First-principles data

Calculations on BeCdO2 in I-42d (+2% uniaxial strain along [100], other dimensions held) with DFT-r2SCAN yield a mean distance to the nearest neighbour of 1.815 Å, a shortest distance from Cd to its first shell of neighbours of 2.237 Å and a longest distance from Cd to its first shell of neighbours of 2.248 Å.
With DFT-r2SCAN, we obtain for Cu2ZnGeS2Se2 in Fmm2 (on the lattice of Cu2ZnSiS2Se2) a mean distance to the nearest neighbour of 2.288 Å and a mean distance from the Ge site to its 4 nearest neighbours of 2.314 Å.
Calculations on Zr3Mo in Cmmm (on the lattice of Ta3Mo) with DFT-r2SCAN yield a mean distance to the nearest neighbour of 2.791 Å and a mean distance from the Zr site to its first shell of neighbours of 2.983 Å.
With DFT-HSE06, we obtain for RbTaO3 (rubidium tantalate) in Cmmm (on the lattice of KTaO3) a mean distance to the nearest neighbour of 2.135 Å and a mean distance from the Rb site to its 12 nearest neighbours of 2.898 Å.
With DFT-r2SCAN, we obtain for CdSnF6 in Fm-3m (on the lattice of CaSnF6) a mean distance to the nearest neighbour of 2.009 Å and a mean distance from the Cd site to its 6 nearest neighbours of 2.237 Å.
With DFT-r2SCAN, we obtain for Pd5Ge in C2/m (on the lattice of Ni5Ge) a mean distance to the nearest neighbour of 2.456 Å and a mean distance from the Pd site to its 12 nearest neighbours of 2.488 Å.
With DFT-PBEsol, we obtain for MgLaPt2P2 in P-3m1 (on the lattice of MgLaNi2P2) a mean distance to the nearest neighbour of 2.465 Å and a mean distance from the Pt site to its 7 nearest neighbours of 2.543 Å.
Calculations on InAlPSb in Pmm2 (on the lattice of InGaPSb) with DFT-r2SCAN yield a mean distance to the nearest neighbour of 2.567 Å and a mean distance from the Al site to its 4 nearest neighbours of 2.497 Å.
Calculations on NdNi4In in F-43m (on the lattice of NdNi4Cd) with DFT-PBEsol yield a mean distance to the nearest neighbour of 2.590 Å and a mean distance from the In site to its 16 nearest neighbours of 2.919 Å.
With DFT-PBEsol, we obtain for VIn2F4 in I4/mmm (remark: doubtful) a mean distance to the nearest neighbour of 2.183 Å, a lattice constant a of 3.852 Å, a lattice constant c of 16.12 Å and a mean distance from the In site to its 9 nearest neighbours of 3.058 Å.
Calculations on SrPbV2O8 in P-3 (on the lattice of SrGeV2O8) with DFT-r2SCAN yield a mean distance to the nearest neighbour of 1.800 Å and a mean distance from the Pb site to its 6 nearest neighbours of 2.111 Å.
With DFT-r2SCAN, we obtain for Al3BP4 in Amm2 (on the lattice of Ga3BP4) a mean distance to the nearest neighbour of 2.175 Å and a mean distance from the Al site to its 4 nearest neighbours of 2.329 Å.
With DFT-r2SCAN, we obtain for TiSi2C3 in P63mc (+3% uniaxial strain along [0001], other dimensions held) a mean distance to the nearest neighbour of 1.933 Å, a shortest distance from C to its first shell of neighbours of 1.915 Å and a longest distance from C to its first shell of neighbours of 2.146 Å.
With DFT-PBEsol, we obtain for ordered Zr0.5Hf0.5N in P-6m2 (on the lattice of ZrMoN2) a mean distance to the nearest neighbour of 2.206 Å and a mean distance from the Hf site to its 6 nearest neighbours of 2.198 Å.
With DFT-r2SCAN, we obtain for Fr2ZnF5 in P4/mmm (+2% uniaxial strain along [110], other dimensions held) a mean distance to the nearest neighbour of 2.238 Å, a shortest distance from Fr to its first shell of neighbours of 3.167 Å and a longest distance from Fr to its first shell of neighbours of 3.325 Å.
With DFT-r2SCAN, we obtain for SnC (tin carbide) in Imm2 (on the lattice of GeC) a mean distance to the nearest neighbour of 1.743 Å and a mean distance from the Sn site to its first shell of neighbours of 2.047 Å.